Simulation summary

1. gas-phase reaction MoCl5(thf) → MoCl5 + THF, thf: tetrahydrofuran: a collision-limit estimate on ωB97M(2)//PBE0-D3(BJ) (remark: not checked against measurements) upper-limit estimate of log10(k∞ / s⁻¹) at T = 200 °C 8.9, upper-limit estimate of log10(k∞ / s⁻¹) at T = 300 °C 10.6, upper-limit estimate of log10(k∞ / s⁻¹) at T = 400 °C 11.8
2. gas-phase reaction SbMeCl2 → SbCl2 + Me: a collision-limit estimate on CCSD(T)//PBE0-D3(BJ) (remark: not checked against measurements) upper-limit estimate of log10(k∞ / s⁻¹) at T = 200 °C -9.4, upper-limit estimate of log10(k∞ / s⁻¹) at T = 300 °C -4.6, upper-limit estimate of log10(k∞ / s⁻¹) at T = 400 °C -1.3
3. gas-phase reaction [AlMe2(OH)]2 → 2 AlMe2(OH): a collision-limit estimate on CCSD(T)//PBE0-D3(BJ) (remark: not checked against measurements) upper-limit estimate of log10(k∞ / s⁻¹) at T = 200 °C -5.1, upper-limit estimate of log10(k∞ / s⁻¹) at T = 300 °C -0.7, upper-limit estimate of log10(k∞ / s⁻¹) at T = 400 °C 2.4
4. gas-phase reaction Zn(NMe2)(OH) → Zn(NMe2) + OH: a collision-limit estimate on ωB97M-V//PBE0-D3(BJ) (remark: not checked against measurements) upper-limit estimate of log10(k∞ / s⁻¹) at T = 200 °C -28.5, upper-limit estimate of log10(k∞ / s⁻¹) at T = 300 °C -20.4, upper-limit estimate of log10(k∞ / s⁻¹) at T = 400 °C -14.7
5. the gas-phase reaction GaH2(NEt2) → GaH2 + NEt2: a collision-limit estimate on r2SCAN-D4//PBE0-D3(BJ) (remark: not checked against measurements) upper-limit estimate of log10(k∞ / s⁻¹) at T = 200 °C -15.3, upper-limit estimate of log10(k∞ / s⁻¹) at T = 300 °C -9.4, upper-limit estimate of log10(k∞ / s⁻¹) at T = 400 °C -5.2
6. gas-phase reaction SiH3(CF3) → SiH3 + CF3: a collision-limit estimate on ωB97M(2)//PBE0-D3(BJ) (remark: not checked against measurements) upper-limit estimate of log10(k∞ / s⁻¹) at T = 200 °C -21.1, upper-limit estimate of log10(k∞ / s⁻¹) at T = 300 °C -14.2, upper-limit estimate of log10(k∞ / s⁻¹) at T = 400 °C -9.4
7. gas-phase reaction Bi(OH)2 → Bi(OH) + OH: a collision-limit estimate on PBE0-D3(BJ) (remark: not checked against measurements) upper-limit estimate of log10(k∞ / s⁻¹) at T = 200 °C -11.2, upper-limit estimate of log10(k∞ / s⁻¹) at T = 300 °C -6.4, upper-limit estimate of log10(k∞ / s⁻¹) at T = 400 °C -3.0
8. gas-phase reaction Fe(CO)4(NCMe) → Fe(CO)3(NCMe) + CO, NCMe: acetonitrile: a collision-limit estimate on r2SCAN-D4//PBE0-D3(BJ) (remark: not checked against measurements; a ground state's spin is unsure) upper-limit estimate of log10(k∞ / s⁻¹) at T = 200 °C 4.6, upper-limit estimate of log10(k∞ / s⁻¹) at T = 300 °C 7.3, upper-limit estimate of log10(k∞ / s⁻¹) at T = 400 °C 9.1
9. gas-phase reaction AlH2(iPr) → AlH2 + iPr: a collision-limit estimate on CCSD(T)//PBE0-D3(BJ) (remark: not checked against measurements) upper-limit estimate of log10(k∞ / s⁻¹) at T = 200 °C -14.4, upper-limit estimate of log10(k∞ / s⁻¹) at T = 300 °C -8.7, upper-limit estimate of log10(k∞ / s⁻¹) at T = 400 °C -4.7
10. gas-phase reaction Ir(iPr-amd)(CO)2 → Ir(iPr-amd)(CO) + CO, iPr-amd: N,N'-diisopropylacetamidinato: a collision-limit estimate on r2SCAN-D4//PBE0-D3(BJ) (remark: not checked against measurements) upper-limit estimate of log10(k∞ / s⁻¹) at T = 200 °C -15.5, upper-limit estimate of log10(k∞ / s⁻¹) at T = 300 °C -9.7, upper-limit estimate of log10(k∞ / s⁻¹) at T = 400 °C -5.5
11. gas-phase reaction ZrCl3(SH) → ZrCl3 + SH: a collision-limit estimate on CCSD(T)//PBE0-D3(BJ) (remark: not checked against measurements) upper-limit estimate of log10(k∞ / s⁻¹) at T = 200 °C -22.4, upper-limit estimate of log10(k∞ / s⁻¹) at T = 300 °C -15.6, upper-limit estimate of log10(k∞ / s⁻¹) at T = 400 °C -10.8
12. gas-phase reaction SbMe2(OEt) → SbMe2 + OEt: a collision-limit estimate on r2SCAN-D4//PBE0-D3(BJ) (remark: not checked against measurements) upper-limit estimate of log10(k∞ / s⁻¹) at T = 200 °C -10.4, upper-limit estimate of log10(k∞ / s⁻¹) at T = 300 °C -5.2, upper-limit estimate of log10(k∞ / s⁻¹) at T = 400 °C -1.5